First-principles data

When SnAgNaCdSe4 (space group C2) (at 2 GPa) is calculated with HSE06@PBE, the calculated band gap is 1.3 eV.
We ran DFT (PBEsol) on SnGeSi14 (space group P-42m) (+4.5% uniaxial strain along [001], other dimensions held) and found that its calculated band gap is 0.2 eV.
When 4H-SiC (space group P63mc) (+2.4% biaxial strain in the (0001) plane) is calculated with GW (G0W0@PBE), the calculated band gap is 2.9 eV. Experiment gives unstrained SiC (4H, P63mc) a band gap of 3.23 eV (approximate).
We ran HSE06@PBE on Zn2CdS3 (space group P3m1) (-3.6% uniaxial strain along [1-100], other dimensions held) and found that its calculated band gap is 2.4 eV.
We ran r2SCAN+rVV10 on WMoSeTe3 (space group P3m1) (at 2 GPa) and found that its calculated band gap is 0.6 eV.
We ran PBE+D3(BJ) on trigonal selenium (space group P3_121) (remark: doubtful: it relaxed to a cell whose proportions differ from the given one's by over 8%) and found that its calculated band gap is 0.4 eV. In the lab, it shows a band gap of 1.74 eV.
We ran DFT-LDA on SnHfS2Se2 (space group P3m1) (remark: doubtful: the gap is so narrow that the bands may be crossed or inverted) and found that its calculated band gap is 0.1 eV.
We ran GW (G0W0@PBE) on LaLuO3 (space group P3m1) (remark: doubtful) and found that its calculated band gap is 5.3 eV. As measured, LaLuO3 (perovskite, Pnma) has an optical gap of 5.6 eV.